Computed values

* titanium trialuminide in I4/mmm, Br at a vacancy trap on the Ti sublattice: r²SCAN+rVV10 on rescaled r²SCAN geometries (remark: not checked against measurements) log10 of the vacancy concentration per host atom required to trap 50% of the Br at 100 °C -49.2, log10 of the vacancy concentration per host atom required to trap 50% of the Br at 400 °C -27.4, log10 of the vacancy concentration per host atom required to trap 50% of the Br at 800 °C -17.2
* cobalt metal in Fm-3m, Br at a vacancy trap site, spin-polarized, FM order: PBEsol on rescaled RPBE geometries (remark: not checked against measurements; the small cell strains the interstitial, raising its energy) log10 of the vacancy concentration per host atom required to trap 50% of the Br at 100 °C -72.7, log10 of the vacancy concentration per host atom required to trap 50% of the Br at 400 °C -40.3, log10 of the vacancy concentration per host atom required to trap 50% of the Br at 800 °C -25.1